Calculations on rhombohedral arsenic telluride ((0001) in-plane biaxial strain of +0.8%) with LDA yield a lowest zone-center optical phonon frequency (negative if imaginary) of 44.96 cm-1.
Calculations on ordered MgS₀.₅Se₀.₅ (I4̄2d, #122) with PBEsol yield a theoretical lowest direct bandgap of 2.830 eV.
With HSE06, we obtain for IrNaTe₂ (P6₃/mmc, #194) ((0001) in-plane biaxial strain of +0.75%) a cell volume per atom of 26.2 Å3/atom.
Calculations on CsKLi2ZrS4 (P2) with HSE06 yield a cell volume per atom of 28.4 Å3/atom.
Calculations on Hf2VC (P63/mmc) with PET-OMat-S (machine-learned potential) yield a c44 of 52.47 GPa, a Voigt-Reuss-Hill Poisson ratio ν_VRH of 0.265, a longitudinal sound speed in the polycrystalline material of 4.280 km/s, a transverse wave speed cT in a polycrystalline solid of 2.420 km/s and a ΘD (elastic) of 318.4 K.
With HSE06, we obtain for OTi₆ (P3̄1m, #162) (uniaxially strained by -1% along [112̄0]) a theoretical band-gap energy of 0.00 eV.
Calculations on LaO₈ScTa₂ (C2, #5) with PBE0-1/3 yield a cell volume per atom of 12.3 Å3/atom.
With PET-OMAD-S (machine-learned potential), we obtain for LaPt2Al3 (P6/mmm) a bulk modulus K of 116 GPa.
Calculations on LaAu2Sn2 (I4/mmm) with HSE06 yield a density of electronic states g(E) within roughly 0.2 eV on either side of the Fermi level of 0.230 states/eV per atom.
With r2SCAN, we obtain for Pd5Sn (C2/m) (-1.5% biaxial strain in the (010) plane) a theoretical band-gap energy of 0.00 eV.
With LDA, we obtain for BiInO2S (P4mm) (remark: doubtful) an electron effective mass m* of 0.32 mₑ.
Calculations on Fe₃NPd (Pm3̄m, #221) with MS-PBEl yield a cell volume per atom of 11.3 Å3/atom.